compound & case & functional & remark & mean ICOHP for Cl-Hf pairs where the added Cl binds to 2 Hf [eV] & ICOBI bond index of the Cl–Hf bonds, averaged over added Cl with Hf coordination number 2 \\
\hline
hydroxylated m-HfO$_2$ (001) surface, bridging OH density 7.6 nm⁻², following replacement of 5.7 OH nm⁻² by Cl & A = 1.05 nm² per surface cell & r2SCAN+rVV10 & from a provisional projection & -3.40 & 0.50 \\